According to PET-MAD-S 1.6 (machine-learned potential), HfZr₅N₆ (hafnium zirconium nitride) (Cm) has an average volume per atom of 11.9 A^3/atom.
According to r²SCAN+D3(BJ), ordered GaSe₀.₅S₀.₅ (R3m) has an average volume per atom of 23.1 A^3/atom.